{"compound": "Ca2GeAs2", "space_group": "Cmc21", "method": "DFT-HSE06", "calculated least direct gap [eV]": 0.91, "calculated band gap with spin-orbit coupling [eV]": 0.52}
{"compound": "CsErTa6Br18 (cesium erbium tantalum bromide)", "space_group": "P-31c", "method": "DFT-HSE06", "remark": "4f levels left out", "calculated least direct gap [eV]": 1.70, "calculated band gap with spin-orbit coupling [eV]": 1.61, "calculated least direct gap with spin-orbit coupling [eV]": 1.61}
{"compound": "Hf3Pt4Bi2Sb2 (hafnium platinum bismuth antimonide)", "space_group": "I-42m", "method": "DFT-HSE06", "calculated least direct gap [eV]": 1.34, "calculated band gap with spin-orbit coupling [eV]": 0.69, "calculated least direct gap with spin-orbit coupling [eV]": 1.23}
{"compound": "KCd3Cl7·4H2O", "space_group": "P21/m", "method": "DFT-HSE06", "calculated least direct gap [eV]": 5.04, "calculated band gap with spin-orbit coupling [eV]": 4.98}